Simulation summary

At the HSE level, triclinic Mg2Zr4In9Pb [P1] (far pair) (remark: doubtful: it includes the strain energy of another functional's geometry) shows an E_int of the pair (< 0 for attraction) of -0.083 eV. According to GGA-PBEsol, the (11-20) surface of BaHfAu2Ga2 [P-6m2] (8.9 Å film) has an E_vac − E_F of 3.7 eV. According to r²SCAN, a neutral B interstitial in Y3VPd12 [P4/mmm] (32-atom cell, from the pure elements) has a ΔE_f of -1.4 eV. At the HSE level, hexagonal ZrOsAs [P-62m] shows an electronic DOS in a window of about ±0.2 eV centered on the Fermi energy of 0.499 states/eV per atom. At the HSE level, a neutral Pd-on-Nb antisite in Nb2Pd9Zn [P4/mmm] (24-atom cell, from the pure elements) (remark: doubtful: it includes the strain energy of another functional's geometry) shows a ΔE_f of 1.6 eV. At the r²SCAN level, Nb at the Ta position (Nb_Ta) (10-fold site) in monoclinic Ta2RuSi2 [C2/m] (1 in 12) shows an electronic DOS in a window of about ±0.4 eV centered on the Fermi energy of 0.434 states/eV per atom. According to GGA-PBEsol, orthorhombic Mg2GeO4 [Fddd] has a hole effective mass m_h* harmonically averaged over directions of 1.474 m_e, an isotropic shear modulus μ (Hill approximation) of 53.04 GPa, an E_Hill of 138.1 GPa, a Hill-averaged Poisson ratio of 0.302 and a longitudinal sound speed in the polycrystalline material of 6.883 km s⁻¹. As measured, Mg2GeO4 (olivine structure, Pnma) has a longitudinal speed of sound of 7.4 km/s (polycrystal, bulk density 4.028 g/cm3). As measured, Mg2GeO4 (spinel, Fd-3m) has a shear modulus of 110 GPa (single crystal, 298 K). According to r2SCAN+rVV10, Mg substituting for Mo (site 1 of 2) in β′-MoO3 [P21/c] (1 in 8) has a calculated maximum bandgap in the neighbourhood of the Fermi energy of 0.787 eV and a calculated ε(lowest unoccupied) − ε(highest occupied) of 0.787 eV. Experimentally, undoped MoO3 (Pnma) has a band gap of 2.9 eV (direct). At the HSE12s+SOC level, a (010)-oriented surface of orthorhombic NbWMo4 [Cmm2] (8.9 Å film) shows an E_vac − E_F of 4.7 eV. At the PBE0 level, Re at the In position (Re_In) in zinc-blende InN (1 in 16) (remark: doubtful) shows a M_tot per cell of 0.250 Bohr magnetons and a maximum site-projected spin moment of 1.134 Bohr magnetons. According to r²SCAN, Sb at the Se position (Sb_Se) (site 2 of 7) in monoclinic GeGa4Se7 [Pc] (1 in 28) has a M_tot per cell of 1 Bohr magnetons and a maximum site-projected spin moment of 0.270 Bohr magnetons. At the PBEsol+DMFT level, orthorhombic FeSbTe [Pnma] (remark: not the ground state) shows a largest persistent d-electron local moment in the paramagnet of 2.327 Bohr magnetons and a maximum instantaneous local moment of a d shell of 2.550 Bohr magnetons. At the r2SCAN+SOC level, the (110) surface of CaAgGe2 [Pnma] (9.2 Å film) shows a calculated band gap E_g of 0.0 eV. According to GGA-PBEsol, the neutral Rh self-interstitial (Rh_i) in trigonal BaRhBiO6 [P312] (27-atom cell, from the pure elements) has a ΔE_f of -2.7 eV. At the HSE level, the (001) surface of TaIrSi [Pnma] (10.9 Å film) shows an E_vac − E_F of 4.6 eV. At the r²SCAN level, Hg at the Cd position (Hg_Cd) in rhombohedral Cd3Zn4Se7 [R3] (1 in 6) shows a ΔE_sub of 1.0 eV.